DFT results

low-density a-InGaZnO4 model with ρ = 5.24 g·cm⁻³, O atom (bonded to 1 In and 2 Ga; 2.76 Å from the defect) at an O vacancy holding one H (charge -1; as H on metal; the missing O was bonded to 1 In, 1 Ga and 1 Zn; nearest metals Ga at 1.7 Å, Zn at 1.9 Å, Zn at 2.9 Å, In at 3.2 Å and In at 3.6 Å)
functional: DFT-r2SCAN
remark: such values missed their lab check; a learned potential made the glass; it may ionize in a larger cell; metals trap two of the electrons, and in HSE06 such forms are almost never as stable as charge +1
¹⁷O quadrupolar coupling constant C_Q: 5.30 MHz
electric field gradient asymmetry parameter: 0.68

OH-terminated amorphous SiO2 (4.1 OH nm⁻²), Si atom (in C7H20NSi, which has no bond to the surface; bonded to 3 C and N) of reacted SiMe3(NEt2) (turned into C7H20NSi (with H from the slab, with no bond to the surface)), coverage 0.69 per nm²
functional: r²SCAN ΔSCF on r²SCAN+rVV10 geometries
remark: not checked against measurements; one small patch, and a learned potential made the glass; the surface is metastable, as it has a lower form; other products may be lower
core-level Si 2p3/2 binding-energy shift (relative to Si bonded to N and 3 C in gaseous SiMe3(NEt2)): 1.06 eV
initial-state part of the Si 2p3/2 shift (relative to Si bonded to N and 3 C in gaseous SiMe3(NEt2)): 1.68 eV
final-state (screening) part of the Si 2p3/2 shift (relative to Si bonded to N and 3 C in gaseous SiMe3(NEt2)): -0.62 eV

bare Ru(0001) surface, reaction BuNH2 → C4H10N* + H* (by N-H scission; BuNH2 = butylamine), 1.01 nm² cell
functional: optB88-vdW//r²SCAN+rVV10
remark: r2SCAN+rVV10 missed its lab check on barriers
activation energy from the adsorbed state: 1.24 eV
saddle-point energy relative to the isolated reactants: -0.41 eV

CH2CH(CH)O/Rh(211)
functional: rev-vdW-DF2
minimum bond length from adsorbed-species carbon to surface rhodium: 2.03 angstrom
minimum bond length from adsorbed-species oxygen to surface rhodium: 2.05 angstrom
longest C-H bond length in the adsorbate: 1.11 angstrom
longest C-C bond length in the adsorbate: 1.53 angstrom
C–O bond length in the adsorbate: 1.44 angstrom

aqueous-phase [FeCl3(OH)]−, tetrahedral, sextet
functional: B3LYP-D4/C-PCM with no outer waters
shortest Fe–Cl bond length: 2.247 angstrom
largest iron–chlorine bond distance: 2.252 angstrom
Fe–OH bond length: 1.845 angstrom

Fe6 cluster adsorbed on the clean (-111) surface of monoclinic HfO2, unreacted with the surface
functional: HSE06+D3(BJ)//r²SCAN+rVV10
remark: the same calculation in r2SCAN+rVV10 missed its lab check; the program warned about an electronic state; the flat form isn't level
energy of the heaped or upright form less the flat-lying form: -0.19 eV

hydrogen-passivated (2×1) reconstruction of the germanium (001) surface, outside the reaction site, reaction GeH3* + H* → GeH2* + H2(g) (elimination from an adsorbed fragment; the group's H leaves with the other site's H) at neighbouring atoms of two dimers in one row (Ge-GeH3 and Ge-H), 2.56 nm² cell
functional: RPBE//r²SCAN+rVV10
remark: not checked against measurements
energy of reaction to the separated products: 0.61 eV
E_rxn, adsorbed final state, no desorption: 1.88 eV

(111) surface of silicon with one H atop every top-layer Si atom, etch step (*Si)3SiH + H2O(g) → (*Si)2SiH(OH) + *SiH (H2O breaking the Si-Si back bond), 1.15 nm² cell
functional: transition-state theory on r²SCAN+rVV10
remark: this method missed its lab check on barriers
log10 of the reaction rate per free site (s⁻¹) from the gas at 1 Torr and 25 °C: -24.4
log10 of the reaction rate per free site (s⁻¹) from the gas at 1 Torr and 250 °C: -12.9
log10 of the reaction rate per free site (s⁻¹) from the gas at 1 Torr and 600 °C: -6.6